DFT results

[rMS-RPBEl] (11-20)-oriented CrNaSe2 surface (space group R3m, No. 160), 9.3 Å thick layer: electron affinity = 3.9 eV